DFT results

With r2SCAN, we obtain for an iron-on-germanium substitution (FeGe) (site 1 of 2) in Ge2NbO8Y (I-4m2) (1 out of 6) (remark: doubtful) a net spin moment of the cell of 4 μB.
With r2SCAN, we obtain for P substituting for Se (site 2 of 3) in Ba2GeSe4 (P21/m) (1 in 16) a net spin moment of the cell of 0.999 μB and a largest spin moment on one atom of 0.335 μB.
With mBEEF, we obtain for a neutral interstitial fluorine atom (F_i) in Cl6CsInZn (P312) (27-site supercell) a net spin moment of the cell of 1 μB and a largest spin moment on one atom of 0.529 μB.
Calculations on a strontium-on-lanthanum substitution (SrLa) in a sheet of ILaTl (1 out of 8) with PBEsol+D3 (remark: doubtful) yield a net spin moment of the cell of 0.000 μB and a largest spin moment on one atom of 0.000 μB.